[HSE06] hexagonal La2O3 (P-3m1), F on O's site next to a vacancy of La (remark: the host may rearrange around F_O–v_La(+1); F_O–v_La can rearrange into a lower defect; shallow levels aren't counted): highest charge state in which the defect is stable = 1 e
[r2SCAN with HSE06 band edges] Ti₂Tb₂O₅S₂ (#139), S-on-O antisite (SO), 2a site (0, 0, 0), most favorable growth conditions for the defect: formation energy E_f of the defect with charge +2 for a Fermi level at the top of the valence band = 1.80 eV, formation energy E_f of the defect with charge 0 for a Fermi level at the top of the valence band = 1.26 eV
[r2SCAN with HSE06 band edges] hexagonal barium titanium oxide, Ti vacancy (VTi), 4f site at (1/3, 2/3, 0.65) (remark: The perfect crystal gains by a distortion that a defect or a carrier set off in another calculation, so it is probably unstable at 0 K, and these numbers are for the undistorted form): (+/2+) defect level above the top of the valence band = 0.36 eV, (+/2+) defect level below the bottom of the conduction band = 2.95 eV, (0/+) defect level above the top of the valence band = 0.79 eV, (0/+) defect level below the bottom of the conduction band = 2.53 eV, (4-/0) defect level above the top of the valence band = 0.97 eV, (4-/0) defect level below the bottom of the conduction band = 2.34 eV
[r2SCAN] Co21Sn2B6 (Fm-3m), neutral B vacancy, B-rich: E_f (unrelaxed) = 1.97 eV, change in total magnetic moment = 2.4 μ_B
[r2SCAN] (103) ThSi2-type yttrium disilicide surface (#141), Si termination above YSi: specific surface energy = 0.68 J m⁻²
[r2SCAN] (110) cubic double perovskite BiYBa₂O₆ surface, half a plane of O termination above half a plane of O and Ba₂YBiO₂: calculated band gap at the surface = 1.57 eV
[r2SCAN with HSE06 band edges] cadmium germanium nitride (#122), native Ge interstitial (Geᵢ) (remark: further charges may be stable): (0/+) defect level above the top of the valence band = 2.01 eV, (0/+) defect level below the bottom of the conduction band = 0.02 eV
[r2SCAN] (111) GaCo₃ surface (#225), half a plane of Co termination above Co and Co and, on the other side, half a plane of Co termination above Ga: mean surface excess energy per unit area = 2.22 J m⁻², mean direction-averaged surface stress (tensile positive) = 1.8 N/m